With MACE-MPA-0 (machine-learned potential), we obtain for a Cu dopant on a Fe site (site 1 of 2) in intermetallic NiFe in Cmmm (sublattice concentration 1/18) a substitution energy E_sub of 0.14 eV.
Calculations on In4Ga2P3As3 in Cm with DFT-PBEsol yield an atomic volume of 24.8 Å^3/atom.
Calculations on the (11-20) surface of HfZr in P-6m2 (6.4 Å film) with DFT-PBE yield an average nearest-neighbour interatomic distance of 3.019 Å, a z_max − z_min of the slab's atomic positions of 4.527 Å and a closest atom–atom distance of 3.018 Å.
With PET-MAD-S 1.6 (machine-learned potential), we obtain for the (010) surface of FeAsCl in Pmn21 (thickness t = 22.9 Å) a γ_surf of 1.78 J/m2.
With MACE-MPA-0 (machine-learned potential), we obtain for O substituting for N (site 2 of 4) in GeSi2N4 in P21/m (1 in 16) a substitution energy E_sub of -1.89 eV.
Calculations on a B dopant on a Si site (next to 1 Ge and 3 Sn) in Si2GeSn in R3m (sublattice concentration 1/14) with DFT-r2SCAN yield a lattice parameter a of 4.040 Å, a c-axis length of 19.98 Å, a doped-site bond distance d_avg, averaged over the 4 nearest neighbours of 2.231 Å and a ΔV/V (per-atom volumes) of -3.037 %.
With DFT-PBE, we obtain for TiGe2O6 in C2 a crystal density of 3.332 g/cm³, an average nearest-neighbour interatomic distance of 1.766 Å, a lattice parameter a of 9.639 Å, a unit-cell parameter b of 5.097 Å, a c-axis length of 5.867 Å and an interaxial angle β in the conventional cell of 91.50 degrees.
With Stillinger-Weber (force field), we obtain for HgZn4Se4Te in Imm2 a Hill shear modulus of 27.38 GPa, an aggregate Young's modulus Y (VRH) of 72.31 GPa, a Poisson's ratio (Voigt–Reuss–Hill average) of 0.320, a vL (polycrystal) of 4.147 km/s, an aggregate shear-wave velocity VS of 2.132 km/s and a Debye temperature (elastic) of 243.2 K.
Calculations on a sheet of NiClI in R3m (3-layer) with DFT (LDA) yield a cleavage energy of 0.23 J/m2.
Calculations on RuNiGe2 (ruthenium nickel germanide) in P21 with DFT-r2SCAN (remark: doubtful) yield a density of states N(E) averaged over approximately EF ± 0.2 eV of 0.177 states/eV per atom.
With MACE-MPA-0+D3(BJ) (machine-learned potential), we obtain for Zn4Te3S in P-43m an atomic volume of 26.1 Å^3/atom.
Calculations on a (110) film of intermetallic Ni2ZnGa (approximately 8 Å thick, with In on the outermost Ga sites) with DFT-PBE yield a calculated energy band gap of 0.00 eV.
Calculations on the (11-20) surface of MgCd2O3 (magnesium cadmium oxide) in P3m1 (thickness t = 3.5 Å) with DFT-HSE06 yield a conduction band minimum below the vacuum level of 3.44 eV.
Calculations on a sheet of Mg4I3Br5 with DFT-PBEsol yield a valence band maximum below the vacuum level of 6.42 eV.
Calculations on a Cd dopant on an Al site (next to 8 Al and 4 Nb) in intermetallic TiNbAl6 in P4/mmm (sublattice concentration 1/24) with rev-vdW-DF2 yield a density of states N(E) averaged over approximately EF ± 0.4 eV of 0.379 states/eV per atom.
Calculations on a sheet of BiSb3Se4Te2 in Pm (1-layer) with DFT (LDA) yield a calculated energy band gap of 0.81 eV.